Computed values

Within PBE+D3(BJ), ZnSiN2 (space group #160) (at 9 gigapascals) (remark: without LO-TO splitting) is found to have a highest zone-center phonon of 1047 cm-1. Within HSE06, Pb3ZrSn2O9 (space group #99) is found to have a calculated band gap of 3.30 eV. Within PBE, In4Al4P4Sb3As (space group #160) (biaxially strained by +1% in the (0001) plane) is found to have a strain normal to the (0001) plane of -0.510 %. Within PBEsol, ScMnSi (space group #189) (FM) is found to have a volume of 15.1 Å³/atom. Ti3VO8 (space group Cm) was studied in PET-OMat-S (machine-learned potential), where its volume equals 12.2 Å³/atom. InGaAl2Sb4 (space group #160) was studied in PBEsol, where its lowest optical phonon at the zone centre (negative if imaginary) equals 30.57 cm⁻¹. Within PBEsol, In2ScAlO6 (space group #123) (lattice fixed to that of La2ScAlO6) is found to have a mean distance to the nearest neighbour of 2.050 Å and a mean distance from the In site to its 12 nearest neighbours of 2.759 Å. MoWO5 (space group #38) was studied in vdW-DF, where its volume equals 13.8 Å³/atom.